OH-terminated α-cristobalite SiO2(101) with 4.9 single Si-OH groups per nm², gain peak (mostly the antisymmetric Si-O stretch of O bonded to two Si) in the infrared difference spectrum (after less before, reacting groups only, field normal to the surface, 20 cm-1 line width) of the step O-H* + SiMe3(OEt) → O-SiMe2(OEt)* + CH4, 1.6 nm² cell | r2SCAN+rVV10 (remark: not checked against measurements; the product may have lower forms) | infrared intensity gained (per cell, as that of one line of the same height): 330 km/mol
oxygen-vacancy–hydrogen complex near the interface of a-Al2O3-capped β-Ga2O3(-201), 6.0 Å into the β-Ga2O3 from interface 1 | hybrid DFT (HSE06) (remark: one site in one model; a metastable level; the passivant doesn't stay bonded at the defect; this method missed its lab check) | transition level above valence band of β-Ga2O3 (+2/+1): 1.39 eV
the reaction N2O* → N2* + O* on Mo(110) precovered with 10.7 O per nm², 1.12 nm² cell | optB88-vdW//rev-vdW-DF2 (remark: the same calculation in rev-vdW-DF2 missed its lab check on clean surfaces' barriers; the layer rearranges into a higher form than its reference, and a lower one may exist; an adsorbed state may be short-lived; it may split as it lands; the layer has a lower arrangement that the search missed) | activation barrier from the adsorbed reactant: 0.09 eV
wurtzite-type AlN(0001) capacitor with Ti-terminated TiN(111) electrodes at zero bias, 8 cation planes thick, rock-salt TiN strained to fit the film, abrupt single-domain model, with 2/3 N added for each outermost cation at its top interface, polarized away from the top interface, planes counted from the interface that the polarization points away from | r2SCAN+rVV10 (remark: not checked against measurements; an electrode reconstructed) | out-of-plane polar cation-anion offset in cation plane 7: 0.58 Å | out-of-plane polar cation-anion offset in cation plane 8: 0.62 Å
pristine (-111) facet of m-ZrO2, C atom (bonded to 3 H and C; 2.3 Å above the adsorbate-free surface's top heavy atom) of intact adsorbed AlEt3, coverage 0.75 per nm² | PBEsol ΔSCF on r2SCAN+rVV10 geometries (remark: not checked against measurements) | core-level C 1s binding-energy shift (relative to C bonded to 3 H and C in gaseous AlEt3): -1.16 eV
interstitial H in amorphous In-Ga-Sn-Zn oxide (In:Ga:Sn:Zn = 2:1:1:2), 145-atom sample no. 5 | DFT (r2SCAN) (remark: a learned potential made the glass; not checked against measurements; the RPA puts such levels lower in energy) | transition level below conduction band (+1/-1, between each charge's most stable site, counting only the hydride at -1): -1.21 eV | transition level below conduction band (+1/-1, between each charge's most stable site): -0.73 eV
amorphous multicomponent oxide with In, Ga and Zn cations in a mole ratio of 3:2:1, O atom (bonded to 1 Ga and 3 Zn at 1.88 to 2.05 Å), defect-free, quenched sample 8 | HSE06 on r2SCAN geometries (remark: such values missed their lab check; a learned potential made the glass) | quadrupole coupling C_Q of ¹⁷O: -2.24 MHz
bare (111)-oriented iridium surface, C atom (bonded to 3 H and C; C-C 1.51 Å; one of 2 alike) of intact adsorbed Ir(acac)3, coverage 0.63 per nm² | PBEsol ΔSCF on r2SCAN+rVV10 geometries (remark: its lab check passed, but had no case like this) | core-level C 1s binding energy (from the Fermi level, calibrated to one measured line): 284.09 eV
cubic Rh (Fm-3m), brittle cleavage along a (111) sheet of Co solutes occupying Rh lattice sites, 4.0 Co per nm² or 1 per 4 primitive cells of the plane, neutral cell, cut between atomic planes 2.19 Å apart | PBEsol on rescaled r2SCAN geometries (remark: not checked against measurements) | change in the rigid work of separation per Co atom (from the pure crystal's): 0.04 eV | peak traction (in rigid separation, estimated at r2SCAN's peak opening): 37.2 GPa | relative change in the peak traction (from the pure crystal's, estimated at r2SCAN's peak opening): -1.6 %
an extra Sn atom in hydrogenated amorphous silicon carbide (SiC:H) with 42% H, Fermi level at mid-gap | DFT (r2SCAN) (remark: not checked against measurements; the glass is a bond-switching model; no lower charge was tried) | most stable charge state: 0.00 e
amorphous multicomponent oxide with In, Ga and Zn cations in a mole ratio of 1:3:6, O atom (bonded to 1 Ga and 2 Zn; 3.63 Å from the defect) at interstitial H (charge +1; as a hydroxyl; nearest metals Ga at 2.2 Å, Zn at 2.3 Å, Zn at 2.3 Å, Zn at 2.7 Å and Zn at 2.8 Å) | DFT (r2SCAN) (remark: not checked against measurements; a learned potential made the glass; includes a lasting rearrangement of the glass; without the cell's charged background, about 0.2 eV higher per unit of positive charge; with the core hole its sign may differ) | initial-state O 1s binding-energy shift (relative to its element's mean in the defect-free film): 0.29 eV | initial-state O 1s binding-energy shift (relative to the same atom without the defect): 0.16 eV
cuprite Cu2O, H_i-Cl_O, charge 0, C1 symmetry, local vibrational mode: the 3rd highest of 3 | DFT (r2SCAN) (remark: the structure may be metastable in r2SCAN; may depend on the cell's size and k-points) | share of the mode's kinetic energy (on the defect's H): 0.95 | angle of the motion from a ⟨111⟩ direction (for the defect's H): 6 degrees
the reaction Ru(Me-amd)2(CO)2* → Ru(CH3NC(CH3)NCH2)(Me-amd)(CO)2* + H* on Ru(0001) precovered with 12.6 Si per nm², 1.59 nm² cell, Me-amd: N,N'-dimethylacetamidinate | r2SCAN+rVV10//rev-vdW-DF2 (remark: the same calculation in rev-vdW-DF2 missed its lab check on clean surfaces' barriers; the surface itself rearranges; the layer rearranges into a higher form than its reference, and a lower one may exist; an adsorbed state may be short-lived; the layer has a lower arrangement that the search missed; the search may have missed a lower arrangement of the layer) | reverse activation barrier from the separately adsorbed products: 3.68 eV
the reaction Co(acac)2* → Co(acac)* + acac* on Si-terminated CoSi2(111) precovered with 8.1 H per nm², 1.49 nm² cell, acac: acetylacetonate | RPBE//rev-vdW-DF2 (remark: the layer has a lower arrangement that the search missed; DFT didn't follow the whole path) | energy of the transition state relative to the gas-phase reactant: 1.20 eV | energy of the transition state less that on the clean surface, both relative to the gas: 0.17 eV
charge-compensated Sr-doped tetragonal Hf0.5Zr0.5O2 (P42/nmc) with Sr on 3.12% of cation sites and vacancies on 1.56% of O sites, clamped to the polar phase's (111) plane at +2% biaxial strain, in its own lowest orientation, one quasi-random Zr16Hf15SrO63 cell | r2SCAN+rVV10 (remark: this method missed its lab check; the tetragonal cell is distorted, and is tetragonal only on average) | energy relative to the polar Pca21 film: 20.8 meV per formula unit
amorphous multicomponent oxide with In, Ga and Zn cations in a mole ratio of 1:1:2, O atom (bonded to 3 In; 3.20 Å from the defect) at an O vacancy (charge +2; the missing O was bonded to 2 In and 1 Ga; nearest metals In at 2.3 Å, In at 2.3 Å, Ga at 3.2 Å, Ga at 3.3 Å and Ga at 3.3 Å) | LAK on r2SCAN geometries (remark: such values missed their lab check; a learned potential made the glass; includes a lasting rearrangement of the glass) | quadrupole coupling C_Q of ¹⁷O: 4.24 MHz
intermediate of the gas-phase reaction CoCp(CO) + Si(OH)3(Si(OH)3) → Co(Si(OH)3)2Cp(CO), triplet, with both the old and the new bonds; second reactant: a molecular model of an oxygen vacancy, which is an Si-Si bond; surface modeled: silica | ωB97X-D3(BJ) | entropy at 298 K and 1 bar relative to the separated reactants: -193.7 J/(mol K) | Co-O distance (additional bond between the two reactants): 2.41 Å | Co-O Mayer bond order (additional bond between the two reactants): 0.19 | total Hirshfeld charge on the first reactant's atoms: 0.01 e | net spin population on the first reactant's atoms: 1.91
fully strained Al0.25Ga0.75N on (0001) GaN, N atom (bonded to 1 H at 1.01 Å, 1 Al at 1.91 Å and 2 Ga at 1.97 Å; bonded to the added H; 1.3 Å into the Al0.25Ga0.75N from the interface at the N face (000-1) of GaN) at interstitial H (charge +1; 2.3 Å into the Al0.25Ga0.75N from the interface at the N face (000-1) of GaN) in a stack | HSE06 ΔSCF (remark: atoms' shifts narrowly missed their lab check; one small model of the interface; the alloy is an ordered stand-in) | core-level N 1s binding-energy shift (relative to the same atom without the defect): 1.31 eV
cubic Pt (Fm-3m), H_i at the 1/2⟨110⟩ 60° dislocation, Burgers vector 1/2⟨110⟩, line along ⟨110⟩, glide plane (111), one defect per 8.3 Å of line | r2SCAN on PBEsol geometries (remark: this method missed its lab check in other metals) | binding energy to the dislocation (positive if they attract): 0.63 eV
(001)-oriented ferroelectric PbZr0.5Ti0.5O3 film (P4mm) sandwiched between short-circuited iridium-terminated IrAl(001) electrodes, 17 cation planes thick, ending in PbO, ordered alloy, CsCl-type IrAl strained to fit the film, abrupt single-domain model | r2SCAN+rVV10 (remark: not checked against measurements; the electrode is strained by up to 5.7%) | out-of-plane zero-field polarization of the structure in the film's middle: 85.8 μC/cm² | electric displacement field in the film's middle: 86.1 μC/cm² | out-of-plane strain in the film's middle (relative to the bulk at the same in-plane lattice): 0.2 %
Ga3≡N• dangling bond near the Al2O3/GaN(0001) interface, 1.0 Å into the GaN from interface 2, the N face, (000-1), of GaN against Al2O3, total charge 0, reaction: N-H + H′2 → N-H′ + HH′ | hybrid DFT (HSE06) (remark: one path at one site in one model; not checked against measurements) | forward barrier: 3.20 eV | reverse barrier: 3.20 eV | reaction energy (final less initial state): 0.00 eV
tetragonal GeO2, W_Ge center, net spin 0 μB at charge +2 and 1 μB at charge +1 | HISS | mass-weighted displacement ΔQ between the charge states (+2/+1): 1.25 amu^½ Å | largest displacement of an atom between the charge states (+2/+1): 0.08 Å
aqueous species Ti(H2PO4)(OH)(H2O)4⁺, octahedral, doublet, ligand bound by 1 phosphoryl O, protonated at phosphoryl O ×2; ligand, in any protonation state: phosphate | ωB97M-V/SMD//B3LYP-D4 with 12 explicit outer waters | total intrinsic atomic orbital charge on the outer waters: 0.54 e
hydroxylated monoclinic HfO2 (001) facet with 7.6 μ-OH groups per nm², N atom (bonded to 3 H, and to Hf of the surface; donating an H bond to O) of intact adsorbed NH3, coverage 0.95 per nm² | HSE06 ΔSCF on r2SCAN+rVV10 geometries (remark: its lab check passed, but had no case like this) | core-level N 1s binding energy (from the vacuum level of the adsorbate-free surface, calibrated to one measured line): 405.31 eV
mono-Cl-terminated Si(111), one Cl per top-layer Si, etch step Cl(g) → Cl (on the site's own Si), with the surface's Si-Si and Si-Si (the named bond) parted, and Si-Cl formed (the first reaction of Cl• near the Si-Si back bond of (*Si)2SiCl2; once the site has reacted with 1 Cl2), 1.15 nm² cell | transition-state theory on RPBE//r2SCAN+rVV10 (remark: r2SCAN+rVV10 missed its lab check on barriers; an adsorbed atom starts beneath the surface; another bond may react more easily; includes the strain of a crowded layer; semilocal DFT tends to lower or remove radicals' barriers) | log10 of the rate constant of crossing the barrier in s⁻¹ (from the adsorbed state, 25 °C): 2.8 | log10 of the rate constant of crossing the barrier in s⁻¹ (from the adsorbed state, 250 °C): 6.8
heavily thallium-doped 3C-SiC (F-43m) with 1.56% carbon-site substitution (7.6×10²⁰ cm⁻³), periodic array of neutral dopants, at the undoped r2SCAN lattice, no spin-orbit coupling | TASK on r2SCAN geometries (remark: not checked against measurements) | magnetic moment per dopant: 1.02 μB | magnetic moment on Tl: 0.23 μB | magnetic moment on Tl's neighbors: 0.19 μB
zinc-blende ZnSe (F-43m), Si on Zn's site, charge +2 | hybrid DFT (HSE06) | distance from Si to Se (the 4 nearest Se): 2.32 Å | stretching force constant between Si and Se (the 4 nearest Se): 7.1 eV/Å²
an O vacancy holding one H in amorphous In-Ge oxide (In:Ge = 5:1), mean over sites, Fermi level at the conduction band minimum, against ½O2 and ½H2 | hybrid DFT (HSE06) (remark: a learned potential made the glass; not checked against measurements) | formation energy (charge +1): 2.73 eV
sapphire (Al2O3), O_i-O_i, charge +2, C1 symmetry, atom: the defect's O with the shorter distance to its nearest O, with 1 O and 1 Al as neighbours | DFT (r2SCAN) | single-atom (Einstein) wavenumber (stiffest axis, with all other atoms held): 838 cm-1 | single-atom (Einstein) wavenumber (middle axis, with all other atoms held): 537 cm-1 | single-atom (Einstein) wavenumber (softest axis, with all other atoms held): 397 cm-1
adsorbate-free β-Ga2O3(010), surface Ga atom (bonded to H and 3 O; 0.2 Å below the adsorbate-free surface's top heavy atom) beside reacted B2H6 (split into B2H5 (on O) and H (on Ga)), coverage 0.73 per nm² | HSE06 ΔSCF on r2SCAN+rVV10 geometries (remark: its lab check passed, but had no case like this; the surface is metastable, as it has a lower form; its calibration, in a metal, may not carry over; other products may be lower) | core-level Ga 2p3/2 binding energy (from the vacuum level of the adsorbate-free surface, calibrated to one measured line): 1122.72 eV
a-Ga-Zn-O (cation ratio Ga:Zn = 1:5), Zn atom (neighbours O at 1.90, 1.94, 1.98 and 2.11 Å; nearest metal Zn at 2.92 Å; 2.33 Å from the defect) at interstitial H (charge +1; as a hydroxyl; nearest metals Zn at 2.3 Å, Zn at 2.4 Å, Zn at 2.4 Å, Ga at 2.6 Å and Zn at 3.1 Å) | r2SCAN ΔSCF (remark: not checked against measurements; a learned potential made the glass; includes a lasting rearrangement of the glass; without the cell's charged background, about 0.2 eV higher per unit of positive charge) | core-level Zn 2p binding-energy shift (relative to its element's mean in the defect-free film): -0.05 eV
the aqueous cleavage of the B-O bond of B(OH)2-OSi(OH)3 (a cluster model of borosilicate glass) by HF, 2 further explicit waters, etchant at 1 mol/L, associative path | PBE0-D3(BJ)/SMD//B3LYP-D4 (remark: this method missed its lab check) | Gibbs energy barrier at 25 °C (largest rise from the reactants or any minimum reached first): 57.6 kJ/mol | log10 of the Eyring rate per bond in s⁻¹ (25 °C, 1 mol/L of etchant): 2.7